DFT results

formula; space group; system; functional; remark; result
gas-phase dissociative ionization e⁻ + HfCp2 → HfCp⁺ + Cp + 2 e⁻; -; -; PBE0-D3(BJ)//ωB97X-D3(BJ); "not checked against measurements; a ground state's spin is unsure"; E_th (thermochemical, 0 K) 10.55 eV
MoO2I2* dissociation to MoO2I* + I* on C/Mo(110) with 8.9 C atoms/nm²; -; surface cell area 1.12 nm²; RPBE//rev-vdW-DF2; "the layer has a lower arrangement that the search missed; the surface itself rearranges; the layer rearranges into a higher form than its reference, and a lower one may exist; may include a further rebuilding of the surface; the clean surface's value is doubtful"; transition-state energy relative to that on the clean surface, both referenced to the gas phase -0.74 eV
gas-phase dissociative ionization e⁻ + Ir(MeCp)(C2H4) → Ir(MeCp) + C2H4⁺ + 2 e⁻; -; -; r²SCAN-D4//ωB97X-D3(BJ); not checked against measurements; E_th (thermochemical, 0 K) 13.24 eV
zinc-blende GeSi; F-43m, no. 216; vanadium at the Si position, 300 K, relaxation time approx., ordered approximant, 1e20 defects/cc, each with charge -1 and 2 unpaired e⁻, excl. free-carrier scattering; r²SCAN + T-matrix and Boltzmann transport; "this method missed its lab check on dopants that give free carriers; leaves out scattering by the defect's spin or reorientation; the real, disordered material conducts heat much less well"; "50% accumulation frequency of the lattice thermal conductivity 1.6 THz; phonon mean free path ℓ at which the normalised accumulated κ is 50% 680 nm"
gaseous BMe3(PH3); -; name: trimethyl(phosphine)boron; ωB97M-V without VV10//ωB97X-D3(BJ); not checked against measurements; mean static electronic polarizability ⟨α⟩ 12.7 Å³
theta-CuGa2; P4/mmm; (001) top surface, current along [100], single crystal with fully diffuse surfaces; r²SCAN + a Boltzmann size-effect model; "not checked against measurements; its bulk resistivity comes from a calculation that missed its lab check"; "ρ(295 K) of a square wire, w = h = 5 nm 18.1 μΩ-cm; ρ(295 K) of a square wire, w = h = 10 nm 12.3 μΩ-cm; ρ(295 K) of a square wire, w = h = 20 nm 9.35 μΩ-cm"
non-crystalline InGaZnO4; -; "Zn atom (bonded to 4 O; 3.78 Å from the defect) at interstitial H (charge -1; as H on metal; nearest metals Zn at 1.7 Å, Ga at 1.8 Å, Zn at 2.7 Å, Ga at 2.9 Å and Zn at 3.0 Å)"; LAK on r²SCAN geometries; "such values missed their lab check; a learned potential made the glass; usually not the lowest form at this charge"; ⁶⁷Zn quadrupole coupling C_Q (eQV_zz/h) -20.3 MHz
Ge(100)-(2×1) surface made up of H–Ge–Ge–OH dimers with all OH groups on one side of the row; -; "band of the C-C stretch of CH3 bonded to C (mixed with the N-C stretch of CH3 bonded to N; rock of CH3 bonded to C; the lower in wavenumber of 2 such; one mode per cell) at the reacting site after the step O-H* + Hf(NEtMe)4 → O-Hf(NEtMe)3* + HNEtMe, cell area 1.3 nm²"; DFT-PBEsol; the product may have lower forms; ν̃_harm 991 cm^-1
gas-phase dissociative ionization e⁻ + C3F8 → n-C3F7⁺ + F + 2 e⁻; -; parent molecule: octafluoropropane; r²SCAN-D4//ωB97X-D3(BJ); -; E_th (thermochemical, 0 K) 14.33 eV
an isolated pair of neutral Br and La atoms; -; lowest electronic state found, classical scattering by the repulsive part of the potential, by centre-of-mass energy; scalar-relativistic LDA; not checked against measurements; "elastic momentum-transfer cross section Q_m at 100 eV 5.47 Å²; elastic momentum-transfer cross section Q_m at 300 eV 3.36 Å²; elastic momentum-transfer cross section Q_m at 1000 eV 1.81 Å²; elastic momentum-transfer cross section Q_m at 3000 eV 0.958 Å²"
WI4 surface species on an WSi2(112) slab (tetragonal, Si-terminated); -; -; detailed balance with unit sticking on optB88-vdW//rev-vdW-DF2; "the same calculation in rev-vdW-DF2 missed its lab check on binding energies; the surface itself rearranges; some starts fell apart, so it may be short-lived"; "log10(k_d/s⁻¹) for desorption at 200 °C -20.9; log10(k_d/s⁻¹) for desorption at 300 °C -14.2; log10(k_d/s⁻¹) for desorption at 400 °C -9.4"
single gas-phase pair of neutral Mg and Pb atoms; -; lowest-energy state found, with respect to the isolated atoms; scalar-relativistic CCSD(T); "not checked against measurements; lacks spin-orbit coupling, which matters here"; "interaction energy at a separation of 1 Å 130.5 eV; interaction energy at a separation of 1.1 Å 84.61 eV; interaction energy at a separation of 1.2 Å 56.01 eV; interaction energy at a separation of 1.3 Å 37.79 eV; interaction energy at a separation of 1.4 Å 25.93 eV; interaction energy at a separation of 1.5 Å 17.97 eV"
AuBiLi2; F-43m, no. 216; cell and coordinates from the r²SCAN meta-GGA; r²SCAN with spin–orbit coupling + Boltzmann transport with a constant mean free path; "the same calculation in r2SCAN missed its lab check; the lattice has imaginary phonons at 295 K in one or more functionals"; "single-band carrier concentration at 295 K from the absolute value of the mean R_H 0.180 ×10²² cm⁻³; μ_H(295 K) per nm of mean free path 5.17 cm²/(V s)"
SiO2 on Si(001) (model 4); -; "O atom (bonded to 2 Si at 1.62 to 1.66 Å with an angle of 132°; 3.5 Å from the defect's centre; 1.2 Å into the amorphous SiO2 from the interface) at a Si dangling bond (backed by three Si, a model of the Pb1 centre) (charge -1; 0.5 Å into the Si from the interface) in a stack"; HSE06 ΔSCF; "atoms' shifts narrowly missed their lab check; one small model of the interface"; E_B − ⟨E_B⟩ for O 1s (average taken inside the amorphous SiO2 without the defect) -1.34 eV
Al2Pt; Fm-3m, no. 225; CaF2 prototype, tensile axis ∥ [100], all other σ_ij = 0; DFT-r2SCAN; -; "lateral strain in the [010] direction at 1% elongation -0.4 %; lateral strain in the [010] direction at 2.5% elongation -1.0 %; lateral strain in the [010] direction at 5% elongation -1.9 %; lateral strain in the [010] direction at 7.5% elongation -2.8 %"
hexafluoroacetylacetone (enol) adsorbed on hydroxylated α-Al2O3(0001), with 15.3 bridging OH per nm²; -; coverage 0.73 per nm², reacted: split into C5HO2F6 (unbound) and H (on O), 1 O-H bond opened; r²SCAN+rVV10; "not checked against measurements; other products may be lower"; reactive adsorption energy relative to the gas-phase molecule (negative = exothermic) -1.24 eV